Simulation summary

rhombohedral LaCsTe2 (R3m, no. 160) by rVV10 (remark: doubtful: it includes the strain energy of another functional's geometry) → formation enthalpy -1.48 eV/atom
MgAgGaSe2S (P1) by r²SCAN+D3(BJ) → formation enthalpy -0.88 eV/atom
trigonal Zn2Sn2S3Se (P3m1, no. 156) by GGA-PBEsol → formation enthalpy -0.45 eV/atom
orthorhombic Sn2MgS3 (Immm, no. 71) by SCAN+rVV10 → formation enthalpy -0.80 eV/atom